Calculated properties

When a defect pair of a scandium-for-gallium substitution and a lithium-for-gallium substitution (ScGa–LiGa) in GaN (charge -1, spin 1/2, about C1 symmetry, nucleus: Ga with 4 N at 1.93 to 1.95 Å, 1.94 Å from the atom with the most spin, the higher in isotropic coupling's size of 2 such) is calculated with r²SCAN on HSE06 geometries (remark: the isotropic part lacks core polarization; in a test radical the isotropic part was over 25% off the all-electron value), the isotropic hyperfine parameter a(⁶⁹Ga) is -99.6 MHz and the anisotropic part (A∥ − a_iso)/2 of the ⁶⁹Ga hyperfine interaction is -0.62 MHz.